Crystal  Symmetry  System  Functional  Remark  Result
PtCa16Si7O32  P1, #1  -  r2SCAN  -  mass density 3.30 g/cm³; energy above the convex hull of competing phases 54 meV atom⁻¹; atomisation energy per atom 6.04 eV per atom
ZnAg2GeTe4  I-4, #82  -  G0W0 with spin-orbit coupling  -  computed VBM–CBM gap 0.71 eV
Cu3Pt  C2/m, #12  -  r2SCAN  -  volume per atom 12.6 Å³/atom
WHf7O16  P1, #1  -  r2SCAN  -  modulus of rigidity 119 GPa; Young's modulus 305 GPa
V2Bi4O11  P2_1/c, #14  bismuth-site platinum  the study of a defect (r2SCAN, against HSE06's band edges)  -  mid-gap defect formation energy in the most favourable chemical-potential limit 2.06 eV
BeZn3S4  I-42m, #121  -  r2SCAN  -  formation energy -1.03 eV per atom
ordered PbSe0.25S0.75  R-3m, #166  -  r2SCAN+rVV10  -  modulus of rigidity 32 GPa; Young's modulus 82 GPa
HgCu2GeTe2S2  Fmm2, #42  -  r2SCAN  -  mass density 6.19 g/cm³; energy above the convex hull of competing phases 81 meV atom⁻¹; atomisation energy per atom 3.03 eV per atom
AlGaCu2Se2S2  C2, #5  -  DD-RSH-CAM with spin-orbit coupling  -  computed DD-RSH-CAM minimum direct gap minus fundamental gap 0.00 eV
Rb4SrCl6  R-3c  -  r2SCAN+rVV10  -  modulus of rigidity 9 GPa; Young's modulus 24 GPa
Ni5O8(0001)  R-3m, #166  -  r2SCAN+U  -  E_surf 1.01 J m-2
lautite (CuAsS)  -  (301) facet  r2SCAN  -  work function Φ 5.07 eV
K4CdAs2  R-3m  -  an optimally tuned hybrid with spin-orbit coupling  -  computed VBM–CBM gap 1.73 eV
GaFeTeO6  P-31c, #163  -  r2SCAN  -  modulus of rigidity 97 GPa; Young's modulus 247 GPa
schneiderhöhnite (Fe4As5O13)  -  -  r2SCAN+U  -  modulus of rigidity 30 GPa; Young's modulus 75 GPa
CoSiO3 orthopyroxene  -  -  HSE06  -  formation energy -2.35 eV per atom
Zr8C4O3  R-3m, #166  -  r2SCAN  -  volume per atom 13.5 Å³/atom
TiScP  P4/nmm, #129  -  r2SCAN  -  Wulff shape elongation 1; Wulff shape flatness 1.189; percentage area of the main crystallographic form in the equilibrium habit 43 %; mean specific surface energy of the Wulff polyhedron 1.58 J m-2; formation energy E_f of 5 nm NPs -1.031 eV per atom; Wulff crystal sphericity 0.92
La3NI3  I4_132, #214  -  r2SCAN+rVV10  -  magnetic moment per atom 0.00 Bohr magnetons per atom
Na2Zn2O3  P43212  -  r2SCAN  -  formation energy -1.58 eV per atom
TaLa2LiO6  P2_1/c, #14  -  r2SCAN  -  formation energy -3.39 eV per atom
Ca2O2F2  P-3m1, #164  -  r2SCAN+rVV10  -  magnetic moment per atom 0.00 Bohr magnetons per atom
SnGaBa2N  P2_1/m, #11  start: HSE06  GW (G0W0 from HSE06)  -  computed VBM–CBM gap 0.30 eV
Mg4Al  C2/m  -  r2SCAN+rVV10  -  magnetic moment per atom 0.00 Bohr magnetons per atom
IrThH3  P2_1/m, #11  -  r2SCAN  -  Wulff shape elongation 1.16; Wulff shape flatness 1.1; percentage area of the main crystallographic form in the equilibrium habit 28 %; mean specific surface energy of the Wulff polyhedron 0.965 J m-2; formation energy E_f of 5 nm NPs -0.518 eV per atom; Wulff crystal sphericity 0.91
ZnCa5O6  C2/m, #12  -  HSE06  -  formation energy -2.70 eV per atom
Zr3TiCu2  Fd-3m  (100) surface  r2SCAN  -  E_surf 1.84 J m-2
ZrS3  P2_1/m, #11  -  HSE06+D3  -  magnetic moment per atom 0.00 Bohr magnetons per atom
Au2CdGeTe2Se2  C2, #5  -  derived from a search for surface states (r2SCAN+rVV10)  may differ on a face or cut of like energy  fraction of the bulk semilocal band gap retained at the surface 92 %
Ga2Co3Ge2(114)  Immm, #71  -  r2SCAN+rVV10  -  work function Φ 4.77 eV
CdMg2O3  P-3m1, #164  -  HSE06 with spin-orbit coupling where it matters, at 300 K  -  m*_DOS,e (HSE06) 0.33 m0
ScCa2O3  Immm, #71  -  r2SCAN+rVV10  -  modulus of rigidity 98 GPa; Young's modulus 240 GPa